Crystal, Symmetry, Case, Functional, Remark, Result
CsKH2I4, I422, -, PET-MAD-S 1.6 (machine-learned potential), -, V/N 39 Å3/atom
tetragonal GaRu4Sc2Sn, "P4/mmm, No. 123", -, PET-MAD-S 1.6 (machine-learned potential), -, V/N 15 Å3/atom
monoclinic HfN4Zn2Zr, "P2/m, No. 10", -, HSE, -, heat of formation -0.9 eV per atom
Zn8SeTe7, Pmm2, -, HSE, -, computed energy band gap 1.9 eV
rhombohedral NbPtSe6Sn, "R3, No. 146", same cell size and shape as NbSnPtS6, rVV10, -, computed energy band gap 0.0 eV
W2Mo2Se3Te5, P3m1, -4.5% biaxial strain in the (0001) plane, r2SCAN+rVV10, -, V/N 22 Å3/atom
rhombohedral HgInSbSe, "R3m, No. 160", -, GGA-PBEsol, without LO-TO splitting, highest Γ-point phonon frequency 188 1/cm
orthorhombic ClF3Ge, "Cmc2_1, No. 36", under 3 GPa pressure, optB88-vdW, doubtful, hole eff. mass (directional harmonic avg.) 2.960 m₀
hexagonal Al3Co, "P6_3/mmc, No. 194", "+2.25% [0001] uniaxial strain, lateral dimensions fixed", GGA-PBEsol, -, DOS near EF (about ±0.2 eV) 0.221 states/eV per atom; strain energy Es 6.104 meV atom⁻¹; uniaxial stress (tension positive) 6.095 GPa
Zr4HfAlN6, C2/m, +0.5% biaxial strain in the (001) plane, GGA-PBEsol, -, "DOS near EF (about ±0.4 eV) 0.279 states/eV per atom; strain energy Es 0.688 meV atom⁻¹; average in-plane normal stress (+ tensile, − compressive) 1.847 GPa"
Hf2NbSe6, C2/m, on the lattice of Hf2VSe6, TASK, -, DOS near EF (about ±0.2 eV) 0.317 states/eV per atom
orthorhombic ClGeH3, "Cmc2_1, No. 36", same cell size and shape as SiH3Cl, vdW-DF, -, electron effective mass m* 0.63 m₀
monoclinic C6H5N3OS, "P2_1, No. 4", under 2 GPa pressure, r2SCAN+D3(BJ), -, largest S–ligand distance in the first coordination shell 1.712 Å; volumetric strain -9.218 %
orthorhombic CuOSc3, "Cmcm, No. 63", under uniaxial strain of +2% in the [100] direction, r²SCAN, -, V/N 16 Å3/atom
rhombohedral Hg4Se2SnTe3, "R3m, No. 160", -, r²SCAN, -, V/N 27 Å3/atom
cubic O6PtSnSr2, "Fm-3m, No. 225", -, PET-OMAD-S (machine-learned potential), -, G_Hill 86.11 GPa; Young's modulus E in the Hill approximation 219.4 GPa; c11 340.4 GPa; c12 72.21 GPa; c44 63.52 GPa; ν (Hill average) 0.274